{"formula": "Pb3SSeTe", "sg": "P21/m", "xc": "r2SCAN meta-GGA", "remark": "doubtful", "electron band mass [m_0]": 0.50}
{"formula": "Ba2SrLaRuZnO8", "sg": "Amm2", "xc": "DFT (PBEsol)", "remark": "doubtful", "electron band mass [m_0]": 2.37}
{"formula": "PbBi2Te2Se2", "sg": "P2/m", "xc": "r²SCAN+rVV10", "electron band mass [m_0]": 0.25}
{"formula": "Ca5MgTe4S2", "sg": "C2/m", "xc": "SG4", "remark": "doubtful", "electron band mass [m_0]": 0.39}
{"formula": "ZnAl2SiAs4", "sg": "I-42m", "xc": "rVV10", "electron band mass [m_0]": 0.07}
{"formula": "magnesium zinc phosphide MgZn2P2", "sg": "P-3m1", "xc": "HSE06 hybrid DFT", "electron band mass [m_0]": 0.22}
{"formula": "Cs2CaZn2Se2S2", "sg": "C2/m", "xc": "DFT (PBEsol)", "electron band mass [m_0]": 0.25}
{"formula": "BiTeCl", "sg": "P63mc", "case": "sheet, 2 layers", "xc": "DFT-LDA", "electron band mass [m_0]": 0.19}
{"formula": "Ca2LuSbO6", "sg": "R-3", "xc": "r2SCAN meta-GGA", "electron band mass [m_0]": 0.42}
{"formula": "PoHgSe2", "sg": "C2/m", "xc": "HSE06+D3", "remark": "doubtful", "electron band mass [m_0]": 0.42}
{"formula": "copper hafnium selenide Cu2HfSe3", "sg": "P21/m", "xc": "vdW-DF-C09", "electron band mass [m_0]": 0.48}
{"formula": "MgZn3SeTe3", "sg": "Cm", "xc": "BEEF-vdW", "electron band mass [m_0]": 0.13}
{"formula": "scandium silver fluoride ScAgF4", "sg": "P21/c", "xc": "r2SCAN meta-GGA", "electron band mass [m_0]": 0.64}
{"formula": "NaSnF2Cl", "sg": "P21/m", "xc": "HSE06 hybrid DFT", "electron band mass [m_0]": 0.77}
{"formula": "In3Ga3STe5", "sg": "Cm", "xc": "r²SCAN+D4", "electron band mass [m_0]": 0.40}
{"formula": "SrS2O6", "sg": "R3", "xc": "TASK", "electron band mass [m_0]": 2.14}
{"formula": "InSbS3", "sg": "C2/m", "case": "2D slab, 2 layers", "xc": "rVV10", "electron band mass [m_0]": 0.62}
{"formula": "Ba4Au2S4BrCl", "sg": "P2/m", "xc": "DFT-LDA", "remark": "doubtful: the cells may differ in a second way, such as a distortion that only some of them made, so their differences needn't come from the stated change", "electron band mass [m_0]": 0.58}
{"formula": "Ba2CaAg2S4", "sg": "C2/m", "xc": "r2SCAN meta-GGA", "electron band mass [m_0]": 0.34}
{"formula": "ZrNiGe half-Heusler", "xc": "HSE06 hybrid DFT", "electron band mass [m_0]": 0.50}
{"formula": "cadmium magnesium oxide CdMg4O5", "sg": "I-4", "xc": "DFT (PBEsol)", "electron band mass [m_0]": 0.31}
{"formula": "Ba2Zn2O2SeTe", "sg": "P3m1", "xc": "r2SCAN meta-GGA", "electron band mass [m_0]": 0.24}
{"formula": "cubic perovskite lanthanum aluminate", "xc": "AM05", "electron band mass [m_0]": 0.53}
{"formula": "NaLi2Lu3Rh3Sb3", "sg": "Imm2", "xc": "r2SCAN meta-GGA", "remark": "doubtful: two programs disagree under PBEsol", "electron band mass [m_0]": 0.32}
{"formula": "SiC", "sg": "Cmc21", "xc": "GFN1-xTB (tight binding)", "remark": "doubtful", "electron band mass [m_0]": 0.59, "experiment": "SiC (phase not stated): electron mass = 0.6 m_e"}
{"formula": "Cs2Pb2I3Br3", "sg": "Pmc21", "xc": "DFT (PBEsol)", "electron band mass [m_0]": 0.59}
{"formula": "LiBaBiCl6", "sg": "P312", "xc": "r2SCAN meta-GGA", "electron band mass [m_0]": 0.85}
{"formula": "K3NbO2S2", "sg": "Fmm2", "xc": "HISS", "electron band mass [m_0]": 1.04}
{"formula": "tin zinc sulfide SnZnS2", "sg": "Cm", "xc": "rev-vdW-DF2", "electron band mass [m_0]": 0.32}
{"formula": "As2Se3 (arsenic triselenide)", "sg": "P-3m1", "case": "2D slab, 3 layers", "xc": "HISS", "electron band mass [m_0]": 0.11}
{"formula": "HfP2O6F2", "sg": "P-3m1", "xc": "r²SCAN+D3(BJ)", "electron band mass [m_0]": 0.95}
{"formula": "Sn3GeS4Se4", "sg": "P222", "xc": "mBJ", "electron band mass [m_0]": 0.64}